Computed values

According to r2SCAN+U, NaSrVF6 (space group P312) has a magnetic moment of 0.2 μ_B/atom.

At the r2SCAN+U level, Tl2NpF6 (space group Cmcm) shows a magnetic moment of 0.3 μ_B/atom.

According to r2SCAN+U, GdCrF6 (space group R-3) has a magnetic moment of 0.5 μ_B/atom.

At the r2SCAN+U level, NiRh2O6 (space group P-31m) shows a magnetic moment of 0.2 μ_B/atom.

According to r²SCAN, TiCoZn2 (space group Pmmn) has a magnetic moment of 0.0 μ_B/atom.

According to r²SCAN, PtAuF6 (space group C2/c) has a magnetic moment of 0.1 μ_B/atom.

According to r²SCAN, Ti2FeRh (space group Fm-3m) has a magnetic moment of 0.2 μ_B/atom.

According to r²SCAN, MnFeSn4 (space group I422) has a magnetic moment of 0.0 μ_B/atom.

At the r²SCAN level, SrNi2Cu (space group R3m) shows a magnetic moment of 0.1 μ_B/atom.

According to r²SCAN, FeCu2Zn8 (space group C2/m) has a magnetic moment of 0.0 μ_B/atom.

At the r2SCAN+U level, K3CeCr2O8 (space group Cm) shows a magnetic moment of 0.2 μ_B/atom.

At the r2SCAN+rVV10 level, La8As3P4 (space group C2/m) shows a magnetic moment of 0.1 μ_B/atom.

According to r2SCAN+U+rVV10, Zn2MnBr8 (space group C2/m) has a magnetic moment of 0.3 μ_B/atom.

According to r2SCAN+U, CsBaNpBr6 (space group P-31c) has a magnetic moment of 0.4 μ_B/atom.

At the r²SCAN level, LaY2Mg9 (space group R-3m) shows a magnetic moment of 0.0 μ_B/atom.

According to r²SCAN, Na2(HF2)F2 (space group P2/m) has a magnetic moment of 0.1 μ_B/atom.

According to r²SCAN, Sr4Al3Si (space group Pmm2) has a magnetic moment of 0.1 μ_B/atom.

According to r²SCAN, V6WAl2 (space group P-31m) has a magnetic moment of 0.0 μ_B/atom.

At the r2SCAN+U level, FeV2O6 (space group P21/c) shows a magnetic moment of 0.0 μ_B/atom.

According to r²SCAN, V5Mo5Si6 (space group Amm2) has a magnetic moment of 0.0 μ_B/atom.

At the r²SCAN level, Gd3Co3Ga (space group Cmcm) shows a magnetic moment of 2.7 μ_B/atom.

At the r²SCAN level, ScCoRu (space group Imma) shows a magnetic moment of 0.0 μ_B/atom.

At the r2SCAN+U level, K3CeBr6 (space group P21/c) shows a magnetic moment of 0.1 μ_B/atom.

According to r2SCAN+U, TiO (space group Cm) has a magnetic moment of 0.2 μ_B/atom.